rev-vdW-DF2//r2SCAN+rVV10 gives the reaction O-H* + Si(OMe)4 → O-Si(OMe)3* + MeOH (first ligand exchange) on α-cristobalite SiO2(101) with 4.9 single silanols per nm² (1.63 nm² cell) (remark: not checked against measurements) an adsorption energy prior to reaction (negative values indicate binding) of -1.02 eV, a reaction energy with reactants and products at infinite separation of -0.64 eV, a reaction energy ΔE at the best site sampled, with reactants and products at infinite separation of -0.80 eV, an energy of the adsorbed products relative to the separated reactants, prior to desorption of -0.83 eV and a desorption energy E_des of the gaseous product of 0.19 eV. RPBE//r2SCAN+rVV10 gives the reaction Si-H* + Fe(iPr-amd)2 → Si-Fe(iPr-amd)* + HiPr-amd (ligand exchange on a hydrogen-ended surface; iPr-amd = N,N'-diisopropylacetamidinato) on Si(100)-(2×1)-H with singly H-terminated dimer atoms (1.18 nm² cell) (remark: not checked against measurements) an adsorption energy prior to reaction, negative for binding of 1.09 eV, an energy of the separated products relative to the separated reactants of 0.94 eV, an overall reaction energy at the best site found, separated reactants to separated products of 0.47 eV, a ΔE_rxn from the separated reactants to the adsorbed products, prior to desorption of 1.83 eV and an E_des of the gaseous product of -0.89 eV.